| formula | system | functional | d(C_ads–Ru_surf), shortest [Å] | d(H_ads–Ru_surf), shortest [Å] | longest Ru-C bond length in the adsorbate [Å] | longest intra-adsorbate C-C bond length [Å] |
|---|---|---|---|---|---|---|
| Ru(dmpd)2 adsorbed on Ru(10-11) | dmpd: 2,4-dimethylpentadienyl | rev-vdW-DF2 | 2.21 | 1.99 | 2.46 | 1.52 |